Computed values

thallium strontium chloride (Tl4SrCl6) (R-3c) was studied in r2SCAN+rVV10, where its mean net atomic charge of Tl from Bader analysis equals 0.74 e, its mean net atomic charge of Sr from Bader analysis equals 1.59 e and its mean net atomic charge of Cl from Bader analysis equals -0.76 e.
Within r2SCAN+rVV10, VAt2 (P-3m1) is found to have an energy above the convex hull of 0.0 meV atom⁻¹, a D_calc of 7.47 g/cm^3 and a ΔH_f (incl. SOC) of -0.437 eV atom⁻¹.
Na2DySbTe4 (P2/m) was studied in r2SCAN+rVV10, where its Sb–Te nearest-neighbor distance equals 3.07 Å, its Dy–Te nearest-neighbor distance equals 3.08 Å and its Na–Te nearest-neighbor distance equals 3.21 Å.
RbAm2SbS8 (Cm) was studied in r2SCAN+rVV10, where its saturation magnetisation μ_0M_s equals 0.38 T and its spin polarization at the Fermi level equals 100 %.